Computed values

According to r2SCAN50, Ra_Cs in Cs₂NaFeBr₆ (I4/mmm) (site fraction 1/6) (remark: not the ground state; doubtful: the cell's symmetry or starting geometry may have kept it from a lower structure) has a calculated largest spacing between adjacent energy levels near the Fermi level of 1.982 eV and a calculated ε(lowest unoccupied) − ε(highest occupied) of 0.000 eV.